Simulation summary

Q: What does Boltzmann transport with scattering in proportion to the density of states (r2SCAN's bands fitted to HSE06's, with spin-orbit coupling) give for coloradoite (mercuric telluride)?
A: The S (undoped, T = 300 K, τ⁻¹ ∝ DOS) is -75 uV/K and the Seebeck coefficient α at 300 K for 10²⁰ cm⁻³ hole doping with relaxation time τ ∝ 1/DOS is 38 uV/K.